HSE06+D3 gives germanium(IV) fluoride (C2/c, no. 15) a shortest distance from F to its first shell of neighbours of 1.690 Å and a longest distance from F to its first shell of neighbours of 1.690 Å. r2SCAN predicts that V<sub>2</sub>OF<sub>5</sub> (C2, no. 5) ((001) in-plane biaxial strain of -1.2%) (remark: doubtful: the cells may be in different spin or electronic states, so their differences needn't come from the stated change) has a shortest distance from F to its first shell of neighbours of 1.921 Å, a longest distance from F to its first shell of neighbours of 1.969 Å and a strain normal to the (001) plane of 0.725 %.